Computed values

We ran r2SCAN+rVV10 on fluorinated m-HfO₂(001) (7.6 bridging F nm⁻²) after exchange of 0.9 O nm⁻² for 2 F apiece (1.05 nm² cell) (remark: a rebuilt layer, which a real surface needn't reach; the starting surface has a lower form) and found that its mean Bader charge before modification of surface Hf bonded to 1 F of the added atoms is 2.73 e, its average Bader charge on surface Hf atoms with 1 added F, after surface modification is 2.79 e, its bond distance before modification, averaged over the intact back bonds to the F and O neighbors of surface Hf that goes on to bind 1 added F is 2.125 Å and its average length of intact back bonds to F and O after modification, for surface Hf bonded to 1 added F is 2.122 Å.